Computed values

Cu3TaTeSe3 (R3m) / DFT (r2SCAN) (remark: doubtful: it includes the strain energy of another functional's geometry) / Cu3TaTe4–Cu3TaSe4 mixing energy (P-43m endmembers as reference): -0.435 meV/atom